DFT results

gas-phase dissociation PMe2(NiPr2)⁺ → PMe(NiPr2)⁺ + CH3
functional: ωB97M-V//ωB97X-D3(BJ)
remark: not checked against measurements
dissociation energy (T = 0 K): 1.84 eV

amorphous gallium-zinc oxide (1:5 Ga:Zn), O atom (bonded to 1 Ga and 3 Zn; 2.68 Å from the defect) at interstitial H (charge -1; as a hydroxyl; nearest metals Ga at 2.4 Å, Zn at 2.6 Å, Zn at 2.7 Å, Zn at 2.8 Å and Zn at 2.8 Å)
functional: DFT-r2SCAN
remark: not checked against measurements; a learned potential made the glass; metals trap two of the electrons, and in HSE06 such forms are almost never as stable as charge +1; includes a lasting rearrangement of the glass; without the cell's charged background, about 0.2 eV higher per unit of positive charge; with the core hole its sign may differ
initial-state chemical shift of the O 1s binding energy from its mean in the defect-free film: 0.20 eV
initial-state ΔBE(O 1s) vs. the same atom without the defect: 0.14 eV

α-cristobalite SiO2(101) with 4.9 single silanols per nm², band of the antisymmetric deformation of CH3 bonded to N (2 modes per cell) at the reacting site after the step O-HfCl3* + MeNH2 → O-HfCl2(NHMe)* + HCl (earlier: HfCl4 binds at O-H and loses Cl as HCl), 1.6 nm² cell
functional: r2SCAN+rVV10
remark: such values missed their lab check in r2SCAN+rVV10; the product may have lower forms
intensity-weighted harmonic frequency ΣI_iω_i/ΣI_i: 1496 cm-1
harmonic frequency with H replaced by D: 1075 cm-1

clean α-Al2O3(0001) surface, Cl atom (bonded to Ta, and to Al of the surface; one of 3 alike) of intact adsorbed TaCl5, surface coverage 0.73 nm⁻²
functional: PBEsol ΔSCF on r2SCAN+rVV10 geometries
remark: not checked against measurements
E_B(Cl 2p3/2) minus mean E_B of the 5 Cl bonded to Ta in gaseous TaCl5: -1.20 eV

reaction TiI4* → TiI3* + I* on Si-terminated C54-TiSi2(111) precovered with 5.9 I per nm², slab cell with a surface area of 1.36 nm²
functional: r2SCAN+rVV10//rev-vdW-DF2
remark: the same calculation in rev-vdW-DF2 missed its lab check on clean surfaces' barriers; the layer has a lower arrangement that the search missed; the surface itself rearranges; only an estimate, as no saddle converged
barrier height from the adsorbed reactant to the transition state: 2.81 eV
apparent activation energy relative to the gas-phase reactant: 2.20 eV

interstitial H in a non-crystalline In-Ga-Zn mixed oxide (In:Ga:Zn = 1:3:2 by moles of metal), mean over 3 sites with 1 In + 1 Ga + 1 Zn around the hydroxyl's O, Fermi level at the conduction band minimum, against ½H2
functional: DFT-HSE06
remark: a learned potential made the glass; not checked against measurements
energy of formation for charge state +1: -0.10 eV

interstitial O2 molecule in a-InGaO with In:Ga = 1:5
functional: DFT-r2SCAN
remark: a learned potential made the glass; not checked against measurements, and a related check on crystals missed
σ[ε(0/-2)] across void-adjacent sites: 0.12 eV
σ[ε(0/-1)] across void-adjacent sites: 0.28 eV
σ[ε(-1/-2)] across void-adjacent sites: 0.14 eV

layered hexagonal (held flat) AlN with Zn on 4.17% of the cation sites and Ge on 4.17% of the cation sites, stress-free, one quasi-random Al44Zn2Ge2N48 cell
functional: r2SCAN+rVV10
average QTAIM atomic charge of Al: 2.53 e
average QTAIM atomic charge of Zn: 1.16 e
average QTAIM atomic charge of Ge: 2.16 e
average QTAIM atomic charge of N: -2.46 e